Simulation summary

compound & symmetry & system & functional & remark & result \\
\hline
benitoite-type BaSi$_{4}$O$_{9}$ & - & substitutional boron impurity at the silicon site (B$_{\mathrm{Si}}$) (6-fold site), 1 out of 8 & r2SCAN & - & total spin moment per cell 0.999 μB; maximum site-projected spin moment 0.573 μB \\
wolframite InTaO$_{4}$ & P2/c & substitutional calcium impurity at the indium site (Ca$_{\mathrm{In}}$), 1 out of 4 & r2SCAN & - & total spin moment per cell 1 μB; maximum site-projected spin moment 0.135 μB \\
Hf$_{2}$Sn$_{2}$S$_{5}$Se$_{3}$ & P3m1 & neutral hafnium self-interstitial (Hf$_{\mathrm{i}}$), 48-atom supercell & TM & doubtful & total spin moment per cell 0.415 μB; maximum site-projected spin moment 0.039 μB \\
TiMnRhSn & F-43m & neutral Ti vacancy, 32-atom cell & PBEsol & doubtful: the moment doesn't fit the electron count, so bands are partly filled on this k-mesh & total spin moment per cell 3.78 μB; maximum site-projected spin moment 1.522 μB \\
NiBiF5 & C2/c & O substituting for F (site 1 of 3), 1 in 20 & r2SCAN+rVV10 & not the ground state & total spin moment per cell 9 μB; maximum site-projected spin moment 1.911 μB \\
Pb$_{3}$O$_{4}$ & P4$_{2}$/mbc & substitutional copper impurity at the lead site (Cu$_{\mathrm{Pb}}$) (3-fold site), 1 out of 12 & LDA & doubtful: the run may have ended in a false, metastable or unconverged electronic or spin state & total spin moment per cell 0.000 μB; maximum site-projected spin moment 0.000 μB \\
Mn$_{3}$WO$_{6}$ & R-3 & neutral missing tungsten atom (v$_{\mathrm{W}}$) (site 2 of 2), 40-atom supercell & PBEsol+U & not the ground state & total spin moment per cell 54 μB; maximum site-projected spin moment 4.531 μB \\
Te2SeO7 & - & V substituting for Te in a sheet, 1 in 8 & mBEEF & - & total spin moment per cell 1 μB; maximum site-projected spin moment 1.007 μB \\
RbFeSe$_{2}$ & C2/c & substitutional phosphorus impurity at the selenium site (P$_{\mathrm{Se}}$), 1 out of 16 & r2SCAN+rVV10 & - & total spin moment per cell 1 μB; maximum site-projected spin moment 3.486 μB \\
Mg2AgF5 & Cmcm & O substituting for F (site 3 of 3), 1 in 30 & r2SCAN+rVV10 & - & total spin moment per cell 1 μB; maximum site-projected spin moment 0.379 μB \\
Ba$_{4}$IrO$_{6}$ & R-3c & substitutional indium impurity at the iridium site (In$_{\mathrm{Ir}}$), 1 out of 4 & r2SCAN & - & total spin moment per cell 4 μB; maximum site-projected spin moment 0.686 μB \\
chalcopyrite MgSiAs2 & I-42d & Nb substituting for Mg, 1 in 16 & LDA & - & total spin moment per cell 1.018 μB; maximum site-projected spin moment 0.575 μB \\
L12 CrPt$_{3}$ & Pm-3m & substitutional ruthenium impurity at the chromium site (Ru$_{\mathrm{Cr}}$), 1 out of 8 & r2SCAN & doubtful & total spin moment per cell 25.55 μB \\
MnHfF6 & Fm-3m & neutral Hf vacancy, 32-atom cell & PBEsol+U & - & total spin moment per cell 16 μB; maximum site-projected spin moment 4.549 μB \\
SrPdBi$_{2}$O$_{6}$ & R3 & substitutional tellurium impurity at the bismuth site (Te$_{\mathrm{Bi}}$) (site 2 of 2), 1 out of 8 & SCAN+rVV10 & - & total spin moment per cell 1 μB; maximum site-projected spin moment 0.714 μB \\
GaAl2N3 & P31m & neutral Al vacancy (site 2 of 2), 36-atom cell & HLE17 & - & total spin moment per cell 3 μB; maximum site-projected spin moment 0.540 μB \\